First-principles data

According to HSE06 hybrid DFT, SbOCl [Pnma] has a calculated Eg of 3.22 eV.
At the r2SCAN meta-GGA level, KAgSc2O4 [P-3m1] shows an electronic contribution to the dielectric constant from r2SCAN of 4.44.
According to r2SCAN meta-GGA, MoNiB2 [Amm2] has a lowest principal value of ρe-ph at room temperature from the r2SCAN functional of 23.04 μΩ-cm, a resistivity ratio of the least conductive to the most conductive direction at the r2SCAN level of 1.73, a phonon-limited resistivity at 77 K from the Ziman formula (r2SCAN) of 2.92 μΩ-cm, a relative temperature coefficient of the electron-phonon resistivity, d(ln ρ)/dT, at room temperature of 0.44 % per K, a Drude mean free time of electrons at room temperature from the r2SCAN functional of 11.8 fs and a r2SCAN plasma frequency of 3.65 eV.
According to r2SCAN meta-GGA, K4HgP2 [R-3m] has an optical dielectric constant of 4.45.
At the r2SCAN+D4 level, AgCuI2 [I-42d] shows a magnetic moment per atom of 0.00 μB per atom.
According to r2SCAN+rVV10, CaSiH6 [F-43m] has an atomic volume of 9.7 Å3/atom.
At the r2SCAN meta-GGA level, CaMgPd [P-62m] shows an E_form of -0.59 eV per atom.
According to r2SCAN+rVV10, AlGeSe [R-3m] (remark: or more) has a hole effective mass in the heaviest direction of 50 m_e.
According to r2SCAN+rVV10, AlSCl [Pnma] has a magnetic moment per atom of 0.00 μB per atom.
According to r2SCAN+rVV10, CsMnAs [P4/nmm] (remark: or more) has a hole effective mass in the heaviest direction of 50 m_e.
According to r2SCAN meta-GGA, NaDyPb2 [Fm-3m] (remark: 4f moments left out) has a magnetic moment per atom of 0.00 μB per atom.
According to r2SCAN+rVV10, PdTe [R-3m] has a transport spin polarization (negative if minority spins dominate) of 0.0 %, an rms Fermi velocity of 6.75 10⁵ m/s, a smallest unscreened plasma frequency for any polarisation direction of 4.55 eV, a resistivity scaling figure of merit ρ0 × λ of 12.0 10⁻¹⁶ Ω m², a ρλ figure of merit along the optimum axis of 11.0 10⁻¹⁶ Ω m² and a resistivity–mean free path product along the least favorable axis of 14.8 10⁻¹⁶ Ω m².